DFT results

PbSnMgSe3 (space group P21/m) by r²SCAN -> calculated E_gap 1.3 eV
monoclinic YNa2SbTe4 (space group P2/m) by N12-SX -> calculated E_gap 1.4 eV
orthorhombic FeCr3 (space group Cmcm), -2.4% biaxial (001) strain at constant perpendicular cell length by GGA-PBEsol -> calculated E_gap 0.0 eV
rhombohedral Co7Mo3W2Nb (space group R3m), (0001) plane strained biaxially by -1.2% by r²SCAN -> calculated E_gap 0.0 eV
orthorhombic ordered Mg0.2Cd0.4Hg0.4Te (space group Imm2), (001) plane strained biaxially by +4.5% by r²SCAN0 -> calculated E_gap 1.4 eV
In4Al2P3Sb2As (space group R3), -2.25% biaxial strain in the (10-10) plane by HSE -> calculated E_gap 0.5 eV
KMgBiI6 (space group P312), +0.5% biaxial strain in the (0001) plane by r²SCANh -> calculated E_gap 3.7 eV
PtPd2Cu9 (space group P4/mmm) by GGA-PBEsol -> calculated E_gap 0.0 eV
hexagonal ZnPo (zinc polonide) (space group P63mc), (0001) plane strained biaxially by +3% by HSE -> calculated E_gap 0.3 eV
Ta2V3W (space group R-3m), +2% biaxial strain in the (11-20) plane, other dimensions held by DFT-LDA -> calculated E_gap 0.0 eV
C7H8N4S (space group P21) by DSH -> calculated E_gap 4.9 eV
tetragonal AlMg2NaSe4 (space group I-42m) by SG4 -> calculated E_gap 2.4 eV
rhombohedral Ti4SiC2N3 (space group R3m) by r²SCAN -> calculated E_gap 0.0 eV
rhombohedral RhIr3CaSr (space group R-3m) by HSE -> calculated E_gap 0.0 eV
Ti3MoRu2 (space group P4/mmm) by HSE -> calculated E_gap 0.0 eV
tetragonal Cu2LuO4 (space group I41/a), under uniaxial strain of -2% in the [001] direction by r²SCAN -> calculated E_gap 0.0 eV